DFT results

Hf2Ti2VN5 [I4/mmm], +1% isotropic strain within the (001) plane; PBEsol; unit-cell parameter a 3.095 Å; lattice constant c 21.46 Å; theoretical density 9.271 g cm⁻³; mean nearest-neighbor separation 2.072 Å; shortest Ti nearest-neighbour distance 1.981 Å; maximum distance from Ti to its first-shell neighbors 2.253 Å